Compound; Symmetry; Case; Functional; Remark; Result
Al2AsSb; R-3m; -; SOGGA11; -; "density of states N(E) averaged over approximately E_F ± 0.2 eV 0.381 states/eV per atom; Fermi velocity averaged over the Fermi surface 8.409 10⁵ m/s"
AlYGaSn; Pmmm; -; HSE; doubtful; density of states N(E) averaged over approximately E_F ± 0.2 eV 0.261 states/eV per atom
NiRh2Zr; P4/mmm; -; GGA-PBEsol; -; "density of states N(E) averaged over approximately E_F ± 0.2 eV 1.067 states/eV per atom; Fermi velocity averaged over the Fermi surface 3.110 10⁵ m/s; VRH shear modulus G 108.3 GPa; Hill-averaged Young's modulus 279.3 GPa; elastic modulus C11 326.1 GPa; elastic modulus C12 158.4 GPa"
MnCoZn4; P4/mmm; -3% uniaxial strain along [100]; vdW-DF2; -; "density of states N(E) averaged over approximately E_F ± 0.2 eV 0.604 states/eV per atom; electron spin polarization in an energy window around E_F -26.49 %; largest single-site spin moment (m_max) 2.453 Bohr magnetons"
Y4AsBiSb2; Cmmm; -3.6% biaxial strain parallel to (001), zero out-of-plane strain; optB88-vdW; -; "density of states N(E) averaged over approximately E_F ± 0.2 eV 0.151 states/eV per atom; elastic strain energy 39.43 meV/atom; ⟨σ_∥⟩ (tension positive) -6.534 GPa"
Ru2CaSb2; I4/mmm; same cell size and shape as LaRu2Sb2; WC+SOC; -; density of states N(E) averaged over approximately E_F ± 0.2 eV 0.361 states/eV per atom
Sc3C2; R-3m; -; GGA-PBEsol; -; "density of states N(E) averaged over approximately E_F ± 0.2 eV 0.352 states/eV per atom; Drude plasma energy ħω_p averaged over directions 1.911 eV; Drude ħω_p (ab-plane component) 2.332 eV; ħω_p,c 0.283 eV; orientation-averaged ρλ product 37.36 10⁻¹⁶ Ω m²; in-plane ρ_0 × λ (⊥ c) 25.13 10⁻¹⁶ Ω m²"
RuNbTa2; P4/mmm; (100) in-plane biaxial strain of -2.25%; SCAN; -; "density of states N(E) averaged over approximately E_F ± 0.2 eV 0.485 states/eV per atom; Fermi velocity averaged over the Fermi surface 5.870 10⁵ m/s; elastic strain energy 18.38 meV/atom; ⟨σ_∥⟩ (tension positive) -8.213 GPa"
RuRh2Pd; P4/mmm; -; mBEEF; -; "density of states N(E) averaged over approximately E_F ± 0.2 eV 1.030 states/eV per atom; Fermi velocity averaged over the Fermi surface 4.805 10⁵ m/s"
NiYP2; I-4m2; -; TM; -; "density of states N(E) averaged over approximately E_F ± 0.2 eV 0.317 states/eV per atom; Fermi velocity averaged over the Fermi surface 6.036 10⁵ m/s"
Cu2AgAu; I4/mmm; -; r²SCAN; -; "density of states N(E) averaged over approximately E_F ± 0.2 eV 0.277 states/eV per atom; Fermi velocity averaged over the Fermi surface 11.69 10⁵ m/s; Drude plasma energy ħω_p averaged over directions 8.515 eV; Drude ħω_p (ab-plane component) 8.478 eV; ħω_p,c 8.590 eV; orientation-averaged ρλ product 8.288 10⁻¹⁶ Ω m²"
CsNaCd2Sb2; P-3m1; -; vdW-DF-cx; -; density of states N(E) averaged over approximately E_F ± 0.2 eV 0.067 states/eV per atom
AuZr; Pmma; -; vdW-DF3-opt1; -; "density of states N(E) averaged over approximately E_F ± 0.2 eV 1.010 states/eV per atom; Fermi velocity averaged over the Fermi surface 3.539 10⁵ m/s"
Al2In2N3As; Pm; -3% biaxial strain parallel to (001), zero out-of-plane strain; SOGGA; -; "density of states N(E) averaged over approximately E_F ± 0.2 eV 0.136 states/eV per atom; elastic strain energy 26.66 meV/atom; ⟨σ_∥⟩ (tension positive) -9.842 GPa"
Pt3Ag; Pmmm; -; r2SCAN+rVV10; -; "density of states N(E) averaged over approximately E_F ± 0.2 eV 1.167 states/eV per atom; Fermi velocity averaged over the Fermi surface 3.317 10⁵ m/s"
Zr2MgAl; Pmmm; -; r²SCAN; -; "density of states N(E) averaged over approximately E_F ± 0.2 eV 0.766 states/eV per atom; Fermi velocity averaged over the Fermi surface 3.148 10⁵ m/s; Drude plasma energy ħω_p averaged over directions 3.578 eV; orientation-averaged ρλ product 15.12 10⁻¹⁶ Ω m²"